Calculated properties

compound  symmetry  theory  result
Ca2Cu4AlGe3  #115  r²SCAN  heat of formation -0.39 eV per atom
CuGeAs2  #122  r²SCAN  absolute value of eQV_zz/h at the germanium nucleus 1.44 MHz; highest pure quadrupole resonance frequency of germanium 0.241 MHz; main component V_zz of the EFG tensor at As -13.4 ×10²¹ V/m²; (V_xx − V_yy)/V_zz at the As site 0.83; absolute value of eQV_zz/h at the arsenic nucleus 101 MHz; highest pure quadrupole resonance frequency of arsenic 56.0 MHz
C24H20N2O12  #2  r2SCAN+rVV10  VB1–VB2 splitting 0.02 eV
Li2MnGeO4  #31  r2SCAN+U  volume 11.1 Å3/atom